DFT results

With r2SCAN+rVV10, we obtain for h-BN-like ZnO with 4.17% Mn substitution on the cation sublattice, layers constrained to be planar (zero pressure, one Zn₄₆Mn₂O₄₈ SQS) an effective coordination number of Zn of 4.4, a mean bond length of Zn of 2.025 Å, an effective coordination number of Mn of 4.7, a mean bond length of Mn of 2.090 Å, an effective coordination number of O of 4.4 and a mean bond length of O of 2.027 Å.
With r2SCAN+rVV10, we obtain for rutile TiO₂:Zn (1 Zn_Ti + 1 Zn_i per 16 f.u.) (lowest-energy configuration found, relaxed to zero stress, space group Cm) (remark: not checked against measurements; the rutile cell can't hold a distortion that may lower it) an effective coordination number of Zn of 4.7 and a largest displacement of O from its ideal site of 0.22 Å.
With r2SCAN+rVV10, we obtain for Cd-substituted wurtzite ZnO (8.33% cation-site substitution) (film orientation (0001), +3% biaxial strain, Zn₄₄Cd₄O₄₈ simulation cell, one quasi-random structure) an effective coordination number of Zn of 4.0, a mean bond length of Zn of 1.990 Å, an effective coordination number of Cd of 4.0, a mean bond length of Cd of 2.192 Å, an effective coordination number of O of 3.9 and a mean bond length of O of 1.999 Å.
Calculations on zinc-blende-type ZnS alloyed with Ca at a cation fraction of 16.7% (zero pressure, one Zn₄₀Ca₈S₄₈ SQS) with r2SCAN+rVV10 yield an effective coordination number of Zn of 4.0, a mean bond length of Zn of 2.340 Å, an effective coordination number of Ca of 4.0, a mean bond length of Ca of 2.660 Å, an effective coordination number of S of 3.8 and a mean bond length of S of 2.364 Å.
With r2SCAN+rVV10, we obtain for zinc blende ZnO with Ga on 8.33% of the cation sites and compensating vacancies on 4.17% of the cation sites (stress-free, one quasi-random Zn42Ga4O48 cell) an effective coordination number of Zn of 4.0, a mean bond length of Zn of 1.962 Å, an effective coordination number of Ga of 3.9, a mean bond length of Ga of 1.854 Å, an effective coordination number of O of 3.8 and a mean bond length of O of 1.950 Å.
Calculations on antipolar orthorhombic (Pbca) ZrO2 with Zn on 3.12% of the cation sites and compensating vacancies on 1.56% of the O sites (clamped to the polar phase's (001) plane at 0% biaxial strain, in its own lowest orientation, one quasi-random Zr31ZnO63 cell) with r2SCAN+rVV10 yield an effective coordination number of Zn of 5.8, a mean bond length of Zn of 2.141 Å, an effective coordination number of Zr of 6.8, a mean bond length of Zr of 2.144 Å, an effective coordination number of O of 3.4 and a mean bond length of O of 2.142 Å.